Q: What does r²SCAN+rVV10 give for Ag1 Br4 Cu2 Li1 (space group I4̄2m)?
A: The ΔHf is -0.66 eV atom⁻¹.